1. Ga2Mg [P6_3/mmc, no. 194]: DFT (r2SCAN) reflectance trough wavelength 500 nm, reflectivity at the dip 70 %
2. CuInNi14 [Amm2, no. 38]: DFT (r2SCAN) calculated band gap E_g 0.00 eV
3. Hf2InN [P63/mmc]: DFT (r2SCAN) compression modulus 156 GPa
4. AgAl5Ga2 [I4/mmm, no. 139]: DFT (r2SCAN) 400–700 nm absorption cross section per volume of a sphere in water in the small-particle limit 3.8 μm²/μm³, 700–1350 nm absorption cross section per volume of a sphere in water in the small-particle limit 1.1 μm²/μm³
5. Al8Mg3Sr [P3m1, no. 156]: DFT (r2SCAN) aluminum 3p occupation number per atom 2.5, Al 3p-band center vs. E_F (occupied states) -3.46 eV
6. PtRu3V2 [I4_1/amd, no. 141]: DFT (r2SCAN) plasma frequency 4.09 eV, Fermi velocity v_F (rms) 2.78 ×10⁵ m/s, bulk resistivity × electron mean free path 9.40 ×10⁻¹⁶ Ω m², min. plasma freq. 3.61 eV, plasma frequency along the direction where it is highest 4.31 eV, figure of merit ρλ along the optimal transport axis 8.31 ×10⁻¹⁶ Ω m²
7. LaIr2Si2 [P4/nmm]: DFT (r2SCAN) interband part of Im ε(ω) at a photon energy of 3 eV 12, interband part of Im ε(ω) at a photon energy of 5 eV 8.6
8. Tl2TcClF5 [I4mm]: DFT (r2SCAN) DOS effective mass m_d* of the conduction band 32 m_0, effective density of states at the conduction band edge at room temperature 4.6e+21 cm⁻³, energy distance to the next-lowest conduction band with the same spin orientation 0.00 eV, m_h* 8.9 m_0, valence band DOS mass 16 m_0, N_v at room temperature 1.6e+21 cm⁻³
9. Cu2GeHgS2Se2 [C2, no. 5]: DFT (r2SCAN) r2SCAN-calculated gap in the absence of spin-orbit effects 0.06 eV
10. Ba2PdPt2 [Immm, no. 71]: DFT (r2SCAN) enthalpy of formation -0.79 eV atom⁻¹
11. Al4CaZn2 [Cmmm, no. 65]: DFT (r2SCAN) plasma frequency 6.19 eV, Fermi velocity v_F (rms) 9.34 ×10⁵ m/s, bulk resistivity × electron mean free path 13.0 ×10⁻¹⁶ Ω m², min. plasma freq. 4.51 eV, plasma frequency along the direction where it is highest 6.89 eV, figure of merit ρλ along the optimal transport axis 10.2 ×10⁻¹⁶ Ω m²
12. Tl2AgNbS4 [Fddd]: hybrid DFT (HSE06) calculated minimum direct energy gap 2.62 eV, calculated band gap with SOC 2.53 eV, calculated lowest direct bandgap including spin-orbit interaction 2.55 eV
13. FeCr2Se4 [C2/m]: DFT (r2SCAN) calculated minimum direct energy gap 0.58 eV
14. Ti3NbIn2 [P-3m1]: DFT (r2SCAN) V_zz at the Nb nucleus -1.50 ×10²¹ V/m², asymmetry parameter η of the Nb EFG tensor 0.00, magnitude of the Nb quadrupole coupling constant 11.6 MHz, Nb NQR frequency ν_NQR (highest line) 1.93 MHz, V_zz at the In nucleus 2.49 ×10²¹ V/m², asymmetry parameter η of the In EFG tensor 0.00
15. Co2Rh2Zr7 [Imm2, no. 44]: DFT (r2SCAN) average QTAIM atomic volume of Zr 16.7 Å³, average QTAIM atomic volume of Co 21.0 Å³, average QTAIM atomic volume of Rh 25.2 Å³
16. CaSc2Se4 [P2/m, no. 10]: r2SCAN+rVV10 linear pressure coefficient of E_g -40.1 meV/GPa, calculated ∂E_g/∂(ln V) 2.07 eV, calculated derivative of the smallest direct gap with respect to ln V 2.07 eV, K 51.6 GPa
17. CaLa3Al2 [Pmc21]: DFT (r2SCAN) crystal density 4.62 g/cc
18. Mn7O12Pb [Im-3, no. 204]: r2SCAN+U average net Bader charge per Pb atom 1.44 e, average net Bader charge per Mn atom 1.84 e, average net Bader charge per O atom -1.20 e
19. CoRuZnGa [I-4m2]: DFT (r2SCAN) enthalpy of formation -0.11 eV atom⁻¹
20. HgI6MnNa2 [R3, no. 146]: r2SCAN+U+rVV10 E above hull 46 meV atom⁻¹, crystal density 4.94 g/cc, formation energy with SOC -0.884 eV atom⁻¹
21. FK3O4Se [I4/mcm, no. 140]: DFT (r2SCAN) shear modulus 19.2 GPa, modulus of elasticity in tension 48.1 GPa, ν 0.25, crystal density 3.06 g/cc, K 31.9 GPa, elastic anisotropy index Aᵁ 0.32
22. Fr2NaGdF6 [Fm-3m]: DFT (r2SCAN) local magnetic moment on Gd 6.84 Bohr magnetons
23. Cr2NiPt9 [P4/mmm, no. 123]: DFT (r2SCAN) V/N 14.7 A^3/atom
24. GaLa4Rh2 [Cc, no. 9]: DFT (r2SCAN) compression modulus 51 GPa